Simulation summary

Compound	Symmetry	Case	Method	Result
AuCuSn₂	R3	-	r2SCAN meta-GGA	density of states within about 0.4 eV of the Fermi level 0.330 states/eV per atom
ZrSi3O8	P3	+0.8% uniaxial strain along [0001]	PET-OMAD-S (machine-learned potential)	energy relative to the unstrained cell 0.470 meV/atom; uniaxial stress, positive in tension 1.030 GPa